Simulation summary

compound	space group	method	result
Ca1 La2 Pd1	Cmcm	r²SCAN	average volume per atom 32.5 Å3/atom
LaMg4Pd2	Cmmm	r²SCAN	lanthanum 5d occupation number per atom 2.2; band center ε_5d − EF of occupied La states -2.09 eV; lanthanum 4f occupation number per atom 0.1; band center ε_4f − EF of occupied La states -1.86 eV; palladium 4d occupation number per atom 9.5; band center ε_4d − EF of occupied Pd states -3.22 eV
Ba2 Ca1 F12 Zn3	R-3m	r²SCAN	ab-plane hole mass 1.3 m_e
Ca2 Cu2 Ge1	C2/c	r²SCAN	hyperbolic bandwidth 0.00 eV; average interband dielectric loss factor ε″ over the 800–2500 nm band 38